Computed values

NbPtS₂Se₂ in Cm by r²SCAN+D3(BJ) -> mean distance from the Nb site to its 8 nearest neighbours 2.656 Å
WNb₆ in C2/m by r2SCAN -> mean distance from the Nb site to its 8 nearest neighbours 2.843 Å
Ta₂NbRe₄ in C2/m by r2SCAN -> mean distance from the Nb site to its 8 nearest neighbours 2.750 Å